2H-aluminium nitride, Ca–Be defect pair (CaAl–BeAl), charge -1, spin 1/2, about C1 symmetry, nucleus: N with 4 Al at 1.86 to 1.90 Å, 2.82 Å from the atom with the most spin
functional: DD-PBE0 on HSE06 geometries
¹⁴N isotropic hyperfine coupling constant: 2.12 MHz
dipolar hyperfine coupling T of ¹⁴N (A∥ = A_iso + 2T): 1.79 MHz
¹⁴N nuclear quadrupole coupling constant: -0.20 MHz
integrated spin magnetization in the atom's Voronoi volume: 0.029 electrons

bare (110) surface of NiAl, ordered monolayer of the carboxylic acid C8H8O2 (R-COOH → RCOO* + ½ H2, R = benzyl), 3.46 molecules per nm², 2 per cell
functional: rev-vdW-DF2
remark: this kind of calculation missed its lab check; such changes were mostly too negative
ΔΦ: -1.42 eV

non-crystalline In–Ga–Zn oxide with [In]:[Ga]:[Zn] = 1:2:1, Ga atom (bonded to 5 O; 2.38 Å from the defect) at interstitial H (charge +1; as a hydroxyl; nearest metals Ga at 2.4 Å, Zn at 2.6 Å, Ga at 2.7 Å, Ga at 3.3 Å and In at 3.4 Å)
functional: r²SCAN
remark: such values missed their lab check; a learned potential made the glass
NQCC C_Q for Ga-71: -11.7 MHz
ηQ: 0.56

diffusion of the interstitial H along the coincidence interface of C54 TiSi2(001) with bcc Ta(110), matched at 6:15 surface cells, rotated by 10.7°, Ta strained by 1.6% and 0.2%, with a the shortest axis and c the longest
functional: RPBE
remark: the same calculation in r2SCAN missed its lab check; an idealized interface
segregation energy relative to the same defect in bulk TiSi2 (negative = favourable): -0.88 eV